Simulation summary

PBEsol run on ordered Na0.5Li0.5Cl (11-20) surface (space group R-3m, rhombohedral), 7.5 Å thick layer finished: average nearest-neighbor distance ⟨d_NN⟩ = 2.442 angstrom, slab thickness between the outermost nuclei = 5.824 angstrom, minimum atomic pair distance r_min = 2.334 angstrom
PBE run on Cs2TlFeF6 (110) surface (space group Fm-3m, cubic), 6.6 Å thick layer finished: average nearest-neighbor distance ⟨d_NN⟩ = 2.223 angstrom, slab thickness between the outermost nuclei = 5.030 angstrom, minimum atomic pair distance r_min = 1.901 angstrom
PBEsol run on HfN (11-20) surface (space group P63/mmc, hexagonal), 9.4 Å thick layer finished: average nearest-neighbor distance ⟨d_NN⟩ = 2.167 angstrom, slab thickness between the outermost nuclei = 7.697 angstrom, minimum atomic pair distance r_min = 2.063 angstrom
LDA run on TiAlO3 (11-20) surface (space group R3c, rhombohedral), 4.9 Å thick layer finished: average nearest-neighbor distance ⟨d_NN⟩ = 1.828 angstrom, slab thickness between the outermost nuclei = 3.991 angstrom, minimum atomic pair distance r_min = 1.779 angstrom
PBEsol run on LiCrPBr (11-20) surface (space group P3m1, trigonal), 3.5 Å thick layer finished: average nearest-neighbor distance ⟨d_NN⟩ = 2.387 angstrom, slab thickness between the outermost nuclei = 2.366 angstrom, minimum atomic pair distance r_min = 2.233 angstrom
PBEsol run on Hf3TiC4 (space group P4/mmm), (110) surface, 4.5 Å film finished: average nearest-neighbor distance ⟨d_NN⟩ = 2.162 angstrom, slab thickness between the outermost nuclei = 2.241 angstrom, minimum atomic pair distance r_min = 2.016 angstrom
PBEsol run on Mo2C (space group Pbcn), (010) surface, 9.0 Å film finished: average nearest-neighbor distance ⟨d_NN⟩ = 2.067 angstrom, slab thickness between the outermost nuclei = 7.601 angstrom, minimum atomic pair distance r_min = 2.021 angstrom
r2SCAN run on cubic K2SiF6 (space group Fm-3m), (110) surface, 11.4 Å film finished: average nearest-neighbor distance ⟨d_NN⟩ = 1.930 angstrom, slab thickness between the outermost nuclei = 10.71 angstrom, minimum atomic pair distance r_min = 1.673 angstrom
PBEsol run on dhcp Cu (0001) surface, 10.3 Å thick layer finished: average nearest-neighbor distance ⟨d_NN⟩ = 2.512 angstrom, slab thickness between the outermost nuclei = 8.198 angstrom, minimum atomic pair distance r_min = 2.511 angstrom
PBEsol run on CoNbO4 (110) surface (space group C2/m, monoclinic), 3.6 Å thick layer finished: average nearest-neighbor distance ⟨d_NN⟩ = 1.836 angstrom, slab thickness between the outermost nuclei = 3.048 angstrom, minimum atomic pair distance r_min = 1.801 angstrom
PBEsol run on ordered In0.5Al0.5N (11-20) surface (space group P3m1, trigonal), 8.3 Å thick layer finished: average nearest-neighbor distance ⟨d_NN⟩ = 1.922 angstrom, slab thickness between the outermost nuclei = 7.006 angstrom, minimum atomic pair distance r_min = 1.815 angstrom
LDA run on SiO2 (110) surface (space group C2221, orthorhombic), 4.3 Å thick layer finished: average nearest-neighbor distance ⟨d_NN⟩ = 1.627 angstrom, slab thickness between the outermost nuclei = 2.206 angstrom, minimum atomic pair distance r_min = 1.609 angstrom
LDA run on LaYO3 (space group P-3m1), (11-20) surface, 5.6 Å film finished: average nearest-neighbor distance ⟨d_NN⟩ = 2.211 angstrom, slab thickness between the outermost nuclei = 4.029 angstrom, minimum atomic pair distance r_min = 2.067 angstrom
PBEsol run on TaSi2C3 (11-20) surface (space group P3m1, trigonal), 7.9 Å thick layer finished: average nearest-neighbor distance ⟨d_NN⟩ = 1.874 angstrom, slab thickness between the outermost nuclei = 6.551 angstrom, minimum atomic pair distance r_min = 1.785 angstrom
PBEsol run on Hf4AgCu (100) surface (space group C2/m, monoclinic), 22.7 Å thick layer finished: average nearest-neighbor distance ⟨d_NN⟩ = 2.845 angstrom, slab thickness between the outermost nuclei = 20.55 angstrom, minimum atomic pair distance r_min = 2.756 angstrom
PBE run on W2MoSi6 (010) surface (space group Fmmm, orthorhombic), 15.7 Å thick layer finished: average nearest-neighbor distance ⟨d_NN⟩ = 2.578 angstrom, slab thickness between the outermost nuclei = 14.26 angstrom, minimum atomic pair distance r_min = 2.527 angstrom
PBEsol run on CaMnBi2 (100) surface (space group P4/nmm, tetragonal), 4.5 Å thick layer (remark: not the ground state) finished: average nearest-neighbor distance ⟨d_NN⟩ = 2.900 angstrom, slab thickness between the outermost nuclei = 3.958 angstrom, minimum atomic pair distance r_min = 2.688 angstrom
PBEsol run on B20 RhSn (001) surface, 10.3 Å thick layer finished: average nearest-neighbor distance ⟨d_NN⟩ = 2.641 angstrom, slab thickness between the outermost nuclei = 8.646 angstrom, minimum atomic pair distance r_min = 2.599 angstrom
PBEsol run on Mo3WSe8, sheet finished: average nearest-neighbor distance ⟨d_NN⟩ = 2.515 angstrom, thickness t measured between outermost atomic centres = 3.333 angstrom, cell length a = 6.533 angstrom, average distance from Mo to its 6 nearest neighbors = 2.516 angstrom, average distance from W to its 6 nearest neighbors = 2.519 angstrom
PBEsol run on MgCuAl2, (001)-cut slab, around 14 angstroms thick, outermost aluminum swapped out for germanium finished: average nearest-neighbor distance ⟨d_NN⟩ = 2.508 angstrom, thickness t measured between outermost atomic centres = 13.25 angstrom, substituent–host nearest-neighbor distance in the film = 2.409 angstrom
PBEsol run on ordered WSi1.5Ge0.5 (010) surface (space group Amm2, orthorhombic), 4.6 Å thick layer finished: average nearest-neighbor distance ⟨d_NN⟩ = 2.554 angstrom, slab thickness between the outermost nuclei = 3.089 angstrom, minimum atomic pair distance r_min = 2.528 angstrom
PBEsol run on Hf2CN (10-10) surface (space group P-3m1, trigonal), 11.0 Å thick layer finished: average nearest-neighbor distance ⟨d_NN⟩ = 2.228 angstrom, slab thickness between the outermost nuclei = 9.613 angstrom, minimum atomic pair distance r_min = 2.167 angstrom
r2SCAN run on Li3Al2GaO6 (010) surface (space group C2/m, monoclinic), 4.3 Å thick layer finished: average nearest-neighbor distance ⟨d_NN⟩ = 1.855 angstrom, slab thickness between the outermost nuclei = 2.902 angstrom, minimum atomic pair distance r_min = 1.740 angstrom
PBEsol run on PdNiGaAl (110) surface (space group P4mm, tetragonal), 4.2 Å thick layer finished: average nearest-neighbor distance ⟨d_NN⟩ = 2.470 angstrom, slab thickness between the outermost nuclei = 2.274 angstrom, minimum atomic pair distance r_min = 2.418 angstrom